[DFT-r2SCAN] Zr3Ni4Si4 [Immm]: average QTAIM charge of Zr = 1.59 e, average QTAIM charge of Ni = -0.59 e, average QTAIM charge of Si = -0.61 e
[r2SCAN+U] Sr21Co14O43 [P-1]: average QTAIM charge of Sr = 1.60 e, average QTAIM charge of Co = 1.60 e, average QTAIM charge of O = -1.30 e
[r2SCAN+rVV10] La7PS5 [Cmcm]: average QTAIM charge of La = 1.39 e, average QTAIM charge of P = -1.94 e, average QTAIM charge of S = -1.56 e
[DFT-r2SCAN] Ca8AuGa2 [C2/m]: average QTAIM charge of Ca = 1.18 e, average QTAIM charge of Au = -3.38 e, average QTAIM charge of Ga = -3.04 e